With r2SCAN+rVV10, we obtain for the band of the umbrella of CH3 bonded to N (mixed with the antisymmetric deformation of CH3 bonded to N; 6 modes per cell) at the reacting site after the step B-O-H* + Hf(NMe2)4 → B-O-Hf(NMe2)3* + HNMe2 (earlier: BCl3 binds at O-H and loses Cl as HCl, then H2O replaces the grafted group's Cl with OH, releasing HCl (twice)) on SiO2(101) (α-cristobalite, 4.9 single silanols/nm²) (cell area 1.6 nm²) (remark: such values missed their lab check in r2SCAN+rVV10; the product may have lower forms) a harmonic wavenumber of the band's lowest mode of 1420 cm-1 and a harmonic wavenumber of the band's highest mode of 1456 cm-1.